First-principles data

We ran r2SCAN on Zr2AlN MAX phase and found that its nearest neighbours (Zr–N) is 2.27 Å and its nearest neighbours (Zr–Al) is 2.98 Å.
When barium rhodium germanide (Ba2Rh2Ge) in C2/c, monoclinic is calculated with r2SCAN, the states at the Fermi level is 0.68 per eV per atom.
We ran r2SCAN shifted to the HSE06 gap on lithium copper titanium selenide (LiCu3TiSe4) in P-43m, cubic and found that its direct absorption at 589 nm is 0.00 per μm and its efficiency of an ideal solar cell 0.5 μm thick by direct absorption is 7.2 %.
When HgUI6 in P-1 is calculated with r2SCAN+rVV10, the volume is 42 Å³ per atom.
When potassium copper arsenide (K5CuAs2) in R-3m, rhombohedral is calculated with r2SCAN+rVV10, the electron mass (in the ab plane) is 0.26 m_e and the electron mass (along c) is 0.23 m_e.
When intermetallic Ba2Mg3GaSn4 in P-4m2, tetragonal is calculated with r2SCAN, the reflectance (450 nm) is 56 %, the reflectance (550 nm) is 53 %, the reflectance (633 nm) is 51 % and the reflectance (650 nm) is 51 %.
We ran r2SCAN on PaGeO4F in C2/m and found that its nearest neighbours (Ge–O) is 1.72 Å, its nearest neighbours (Pa–O) is 2.09 Å and its nearest neighbours (Pa–F) is 2.31 Å.
When C6S4I4 in P-1, triclinic is calculated with r2SCAN+rVV10, the energy above hull is 459 meV/atom, the cohesive energy is 4.14 eV/atom, the density is 3.50 g/cm³ and the formation energy with spin-orbit coupling is 0.463 eV/atom.
When intermetallic Ir2In9 in P2_1/c, monoclinic is calculated with r2SCAN, the mean Bader basin volume (Ir) is 23.4 Å³ and the mean Bader basin volume (In) is 21.6 Å³.
We ran r2SCAN on cesium rubidium plutonium fluoride (CsRb2PuF6) in P2_1/c, monoclinic and found that its energy above hull is 33 meV/atom, its cohesive energy is 4.46 eV/atom, its density is 4.75 g/cm³ and its formation energy with spin-orbit coupling is -3.381 eV/atom.
We ran r2SCAN on intermetallic Sc5Mg4Hf in P4/mmm, tetragonal and found that its states at Fermi level with spin-orbit coupling is 0.83 per eV per atom and its cohesive energy with spin-orbit coupling is 3.31 eV/atom.
We ran r2SCAN on intermetallic Sc3RhPt3 in R-3, rhombohedral and found that its formation energy is -1.2 eV per atom.
We ran r2SCAN on intermetallic BaLa2Ni4Ga2 in C2/m, monoclinic and found that its colour CIELAB (L*) is 77, its colour CIELAB (a*) is 1, its colour CIELAB (b*) is 0.00 and its colour CIELAB (C*) is 1.
When W6MoCr in Cmmm is calculated with r2SCAN, the states at the Fermi level is 0.41 per eV per atom.
We ran r2SCAN+rVV10 on cobalt tantalum telluride (Co2TaTe3) in P2_1/m, monoclinic and found that its net magnetic moment is 0.0 μB per atom.
We ran r2SCAN+U on MnTaWO6 in P42nm and found that its sizes of spin moments (with spin-orbit coupling, Mn) is 4.13 μB and its sizes of spin moments (with spin-orbit coupling, W) is 0.45 μB.
We ran r2SCAN on silver rhenium fluoride (Ag6ReF12) in R-3, rhombohedral and found that its field gradient Vzz (Ag) is 4.51 ×10²¹ V/m², its field gradient's asymmetry (Ag) is 0.95, its field gradient Vzz (Re) is -2.13 ×10²¹ V/m², its field gradient's asymmetry (Re) is 0.00, its quadrupole coupling size (Re) is 100 MHz and its highest NQR line (Re) is 30.0 MHz.
When rubidium silver iron fluoride (Rb2AgFeF6) in Fm-3m, cubic is calculated with r2SCAN+U, the field gradient's asymmetry (F) is 0.00.
We ran r2SCAN on intermetallic Sc13Ni6In in R-3m, rhombohedral and found that its interband ε2 (0.5 eV) is 60, its interband ε2 (0.75 eV) is 37, its interband ε2 (1 eV) is 35, its interband ε2 (1.25 eV) is 30, its interband ε2 (1.5 eV) is 26 and its interband ε2 (2 eV) is 21.
When francium molybdenum chloride (Fr2MoCl6) in Fm-3m, cubic is calculated with r2SCAN+U+rVV10 shifted to the HSE06 gap, the refractive index at long wavelengths is 1.92, the electronic permittivity is 3.69, the refractive index at 589 nm is 1.98, the onset of direct absorption at 1 per μm is 1.66 eV, the calculated onset above band gap is 0.13 eV and the onset of direct absorption at 10 per μm is 3.02 eV.
When Ti8CuC4 in C2/m is calculated with r2SCAN, the permittivity at 633 nm (ε1) is 0.23 and the permittivity at 633 nm (ε2) is 13.
We ran r2SCAN on intermetallic Ca4PtCu3 in Pmm2, orthorhombic and found that its states at the Fermi level per eV per atom of its element (Ca 3d) is 0.32, its states at the Fermi level per eV per atom of its element (Pt 5d) is 0.11 and its states at the Fermi level per eV per atom of its element (Cu 3d) is 0.050.
When intermetallic HfCu2Zn2 in Pmmn, orthorhombic is calculated with r2SCAN, the reflectance (450 nm) is 43 %, the reflectance (550 nm) is 52 %, the reflectance (633 nm) is 59 % and the reflectance (650 nm) is 60 %.
We ran r2SCAN on intermetallic LaMg3Ni in P2_1/m, monoclinic and found that its interband ε2 (0.5 eV) is 83, its interband ε2 (0.75 eV) is 64, its interband ε2 (1 eV) is 53, its interband ε2 (1.25 eV) is 37, its interband ε2 (1.5 eV) is 29 and its interband ε2 (2 eV) is 19.
We ran r2SCAN+U on calcium copper vanadium oxide (Ca3Cu2V3O12) in I4_1/acd, tetragonal and found that its states at the Fermi level is 0.23 per eV per atom.
We ran r2SCAN on CaMgP in I4/mmm and found that its mean Bader charge (Ca) is 1.37 e, its mean Bader charge (Mg) is 1.50 e and its mean Bader charge (P) is -2.35 e.
When Cs2ThBr4Cl2 in C2/m, monoclinic is calculated with r2SCAN+rVV10, the calculated band gap is 4.5 eV.
We ran r2SCAN on NaHg2O2I in P6_222, hexagonal and found that its field gradient Vzz (Na) is 1.32 ×10²¹ V/m², its field gradient's asymmetry (Na) is 0.21, its quadrupole coupling size (Na) is 3.32 MHz, its highest NQR line (Na) is 1.67 MHz, its field gradient Vzz (O) is -12.9 ×10²¹ V/m² and its field gradient's asymmetry (O) is 0.64.
We ran r2SCAN+rVV10 on C16H6F10N2 in P-1, triclinic and found that its nearest neighbours (C–H) is 1.09 Å, its nearest neighbours (C–N) is 1.28 Å and its nearest neighbours (C–F) is 1.33 Å.
When Ta2NiRh in I4/mmm is calculated with r2SCAN, the states at the Fermi level per eV per atom of its element (Ta 5d) is 0.81, the states at the Fermi level per eV per atom of its element (Ni 3d) is 0.43 and the states at the Fermi level per eV per atom of its element (Rh 4d) is 0.47.
When magnesium titanium nitride (MgTiN2) in I4_1/amd, tetragonal is calculated with HSE06, the calculated band gap is 0.8 eV.
We ran r2SCAN+rVV10 shifted to the HSE06 gap on Li2Ge3Br8 in C2/m, monoclinic and found that its onset of direct absorption at 1 per μm is 3.40 eV, its calculated onset above band gap is 0.13 eV, its onset of direct absorption at 10 per μm is 3.84 eV, its direct absorption at 589 nm is 0.00 per μm and its efficiency of an ideal solar cell 0.5 μm thick by direct absorption is 1.7 %.